Compound  Symmetry  System  Functional  Remark  Result  experiment
Ta4AlC3  #194  Ti_Ta defect (6-fold site), 12.5% Ti doping  r2SCAN+SOC  -  electronic density of states near the Fermi level (within about 0.4 eV) 0.245 states/eV per atom  -
BaNi3Ga2  #2  (1 0 0) slab, 8.2 Å thin film  hybrid DFT (HSE06)  -  E_vac − E_F 2.8 eV  -
GeBi4Te7  #164  -  r2SCAN+rVV10  -  lattice constant a 4.359 angstrom; cell parameter along the c axis 24.41 angstrom  a = 4.351 Å (trigonal)
Cd2HgSSe2  #156  (11-20) slab, 4.3 Å thin film  vdW-DF-cx  -  EA 4.1 eV  -
YPd4Sb2  #136  (0 0 1) slab, 4.3 Å thin film  DFT-PBEsol  -  specific surface energy 1.2 J m⁻²  -
Sn2GeS2Se4  #156  neutral F_i defect, 36-atom supercell, elemental reference states  GAM  doubtful: it includes the strain energy of another functional's geometry  defect formation enthalpy ΔH_f -2.9 eV  -
Tl2CdGeSe4  #121  neutral Ge_Se defect, 32-atom supercell, elemental reference states  OFR2  doubtful: it includes the strain energy of another functional's geometry  defect formation enthalpy ΔH_f 2.7 eV  -
Cd2SnZn2Te5  Cm  neutral Zn-on-Cd antisite, 30-atom cell, from the pure elements  r2SCAN+D3(BJ)  -  defect formation enthalpy ΔH_f 0.0 eV  -
PdSe6I2  -  sheet  DFT (LDA)  -  ionization potential 5.4 eV  -
BaMgAuGa2  #44  (1 0 0) slab, 4.5 Å thin film  DFT-PBEsol  -  electronic density of states near the Fermi level (within about 0.2 eV) 0.508 states/eV per atom  -
PtGeTe  #29  neutral Pt_Ge defect, 24-atom supercell, elemental reference states  hybrid DFT (HSE06)  doubtful: it includes the strain energy of another functional's geometry  defect formation enthalpy ΔH_f 2.4 eV  -
Sc6Te3SeS2  #12  neutral Sc_Te defect (site 2 of 2), supercell of 36 atoms  r2SCAN+SOC  -  electronic density of states near the Fermi level (within about 0.4 eV) 0.589 states/eV per atom  -